Compound	Case	Theory	Cu–N bond length in the adsorbate [Å]	Longest C–N bond in the adsorbed species [Å]
Cu(dmap) adsorbed on Al/Cu-terminated η2-CuAl(001) (axes b < c < a)	dmap: 1-dimethylamino-2-propoxide	rev-vdW-DF2	2.13	1.48